First-principles data

At the r2SCAN level, an O atom (bonded to 1 In, 1 Ga and 1 Zn; 2.52 Å from the defect) at interstitial H (charge -1; as H on metal; nearest metals Ga at 1.6 Å, Ga at 1.8 Å, Ga at 2.6 Å, Zn at 2.7 Å and Zn at 3.4 Å) in low-density non-crystalline InGaZnO4 (mass density 5.24 g/cm³) (remark: not checked against measurements; a learned potential made the glass; usually not the lowest form at this charge; without the cell's charged background, about 0.2 eV higher per unit of positive charge; with the core hole its sign may differ) shows an initial-state ΔBE(O 1s) vs. the O mean in the defect-free film of -0.39 eV and an initial-state contribution to the O 1s binding energy shift, referenced to the same atom with no defect present of -0.25 eV.